Computed values

Q: What does DFT (PBEsol) give for a (11-20)-oriented ZrTiC2 surface (space group R-3m, rhombohedral) (9.6 Å thin film)?
A: The mean density of states in a window of roughly ±0.2 eV centred on E_F is 0.367 states/eV per atom.

Q: What does DFT (PBE) give for a (10-10)-oriented ZrTiN2 surface (space group R-3m, rhombohedral) (5.3 Å thin film)?
A: The mean density of states in a window of roughly ±0.2 eV centred on E_F is 0.533 states/eV per atom.

Task: estimate the DFT (PBE) result for the (110) surface of rock-salt TiN (space group Fm-3m) (7.4 Å film).
Answer: mean density of states in a window of roughly ±0.2 eV centred on E_F 0.503 states/eV per atom

Task: estimate the WC result for a (001)-oriented pyrite-type PdSe2 surface (12.4 Å thin film) (remark: doubtful).
Answer: mean density of states in a window of roughly ±0.2 eV centred on E_F 0.494 states/eV per atom

Q: What does DFT (PBE) give for L12 TaCo3?
A: The mean density of states in a window of roughly ±0.2 eV centred on E_F is 0.962 states/eV per atom and the Fermi-surface average of v_F is 2.605 10⁵ m/s.

Q: What does LDA+SOC give for a (0001)-oriented hcp Ag surface (space group P63/mmc, hexagonal) (9.6 Å thin film)?
A: The mean density of states in a window of roughly ±0.2 eV centred on E_F is 0.313 states/eV per atom.

Q: What does DFT (PBE) give for a (001)-oriented face-centered cubic Al surface (8.1 Å thin film)?
A: The mean density of states in a window of roughly ±0.2 eV centred on E_F is 0.436 states/eV per atom.

Q: What does DFT (LDA) give for a 2D slab of HfZrSe2Te2 (space group P2/m, monoclinic) (2 layers thick)?
A: The mean density of states in a window of roughly ±0.2 eV centred on E_F is 0.148 states/eV per atom.

Q: What does DFT (PBEsol) give for tetragonal SnO?
A: The mean density of states in a window of roughly ±0.2 eV centred on E_F is 0.043 states/eV per atom.

Q: What does DFT (PBEsol) give for a (001)-oriented tetragonal WSi2 surface (3.9 Å thin film)?
A: The mean density of states in a window of roughly ±0.2 eV centred on E_F is 1.100 states/eV per atom.

Q: What does DFT (PBE) give for a (110)-oriented ScTaFeCo surface (space group P4mm, tetragonal) (8.7 Å thin film)?
A: The mean density of states in a window of roughly ±0.2 eV centred on E_F is 0.712 states/eV per atom, the spin polarization near E_F is 6.96 % and the largest local spin magnetic moment μ_spin is 0.417 μB.

Task: estimate the r2SCAN+rVV10 result for a (11-20)-oriented MoSi3C4 surface (space group P3m1, trigonal) (4.6 Å thin film).
Answer: mean density of states in a window of roughly ±0.2 eV centred on E_F 0.257 states/eV per atom

Task: estimate the optB86b-vdW result for a (110)-oriented Nb surface (space group Im-3m, cubic) (6.9 Å thin film).
Answer: mean density of states in a window of roughly ±0.2 eV centred on E_F 1.335 states/eV per atom

Task: estimate the DFT (PBEsol) result for a sheet of 1T-TiSe2 (space group P-3m1) (3 layers).
Answer: mean density of states in a window of roughly ±0.2 eV centred on E_F 0.298 states/eV per atom

Q: What does DFT (PBEsol) give for TiVSi4 (space group Amm2, orthorhombic)?
A: The mean density of states in a window of roughly ±0.2 eV centred on E_F is 0.489 states/eV per atom.

Q: What does WC give for the (110) surface of rock-salt ZrN (space group Fm-3m) (9.6 Å film)?
A: The mean density of states in a window of roughly ±0.2 eV centred on E_F is 0.343 states/eV per atom.

Task: estimate the DFT (PBE) result for L21 MnAu2Al.
Answer: mean density of states in a window of roughly ±0.2 eV centred on E_F 0.405 states/eV per atom, Fermi-surface average of v_F 8.015 10⁵ m/s, spin polarization near E_F -27.00 % and largest local spin magnetic moment μ_spin 3.691 μB

Q: What does RPBE give for a (100)-oriented ZrCuSi2 surface (space group P4/nmm, tetragonal) (5.5 Å thin film)?
A: The mean density of states in a window of roughly ±0.2 eV centred on E_F is 0.531 states/eV per atom.

Q: What does DFT (LDA) give for AlBNAs (space group Cm)?
A: The mean density of states in a window of roughly ±0.2 eV centred on E_F is 0.209 states/eV per atom and the Fermi-surface average of v_F is 9.006 10⁵ m/s.

Q: What does LDA (VWN) give for a 2D slab of VS2 (space group P-3m1, trigonal) (2 layers thick)?
A: The mean density of states in a window of roughly ±0.2 eV centred on E_F is 0.686 states/eV per atom.

Task: estimate the DFT (r2SCAN) result for FePtNi (space group P3m1, trigonal).
Answer: mean density of states in a window of roughly ±0.2 eV centred on E_F 0.758 states/eV per atom, Fermi-surface average of v_F 4.483 10⁵ m/s, spin polarization near E_F -58.48 % and largest local spin magnetic moment μ_spin 3.054 μB

Task: estimate the optB88-vdW result for the (010) surface of Mn2Fe3 (space group Fmmm) (5.9 Å film) (remark: doubtful).
Answer: mean density of states in a window of roughly ±0.2 eV centred on E_F 1.464 states/eV per atom, spin polarization near E_F 9.50 % and largest local spin magnetic moment μ_spin 2.361 μB

Q: What does DFT (PBE) give for the (100) surface of Sr2Pt2Cd (space group Immm) (4.5 Å film) (remark: doubtful)?
A: The mean density of states in a window of roughly ±0.2 eV centred on E_F is 0.301 states/eV per atom.

Task: estimate the RPBE result for a (110)-oriented CsCl-type SiRu surface (space group Pm-3m, cubic) (10.3 Å thin film).
Answer: mean density of states in a window of roughly ±0.2 eV centred on E_F 0.352 states/eV per atom